DFT results

Crystal, Space group, Functional, Hole mass (harmonic mean over directions) [m_e], Shear modulus (Hill average) [GPa], Young's modulus (Hill average) [GPa], Highest zone-centre vibration of the computed cell [cm⁻¹], Energy of mixing from Ge3N4 and Hf3N4 in the Fd-3m structure [meV/atom], Poisson's ratio (Hill average)
rhombohedral Hf₃Ge₃N₈, R-3m, DFT-PBEsol, 0.714, 85.70, 226.8, 842.2, 180.0, 0.323